First-principles data

r²SCAN gives Hf₂Ti (Pnma) a volume of 20.7 Å³ per atom.

r²SCAN gives La₂Pd₃Ag (Pnma) a volume of 22.0 Å³ per atom.

r²SCAN predicts that Ac2Ti2O7 (Cmc21) has a volume of 13.3 Å³ per atom.

r²SCAN+rVV10 gives C₇H₁₄Cl₂O₃ (Pmn2₁) a volume of 9.6 Å³ per atom.

r²SCAN+U predicts that Ce₄Mn₄O₁₁ (Pm) has a volume of 13.1 Å³ per atom.

r²SCAN+rVV10 predicts that AuAsTe (Pca2₁) has a volume of 26.0 Å³ per atom.

r²SCAN gives TiVAl (C2/m) a volume of 15.7 Å³ per atom.

r²SCAN gives Ca₂ZnSi₃ (Imm2) a volume of 20.4 Å³ per atom.

r²SCAN gives La₃PdAu₂ (Cmmm) a volume of 26.2 Å³ per atom.

r²SCAN predicts that Ti4Ru3Cu (Pmmm) has a volume of 14.4 Å³ per atom.

r²SCAN+rVV10 gives Ba₈RhCu₂ (C2/m) a volume of 48.2 Å³ per atom.

r²SCAN+U gives CsCoF₆ (C2/m) a volume of 17.2 Å³ per atom.

r²SCAN+U+rVV10 gives CsMnBr₂Cl (P4/mmm) a volume of 29.5 Å³ per atom.

r²SCAN gives BaMg2Zn2Ge2 (R-3m) a volume of 21.8 Å³ per atom.

r²SCAN predicts that YRh₇ (Fm-3m) has a volume of 14.8 Å³ per atom.

r²SCAN gives ScZrRuIr (F-43m) a volume of 17.0 Å³ per atom.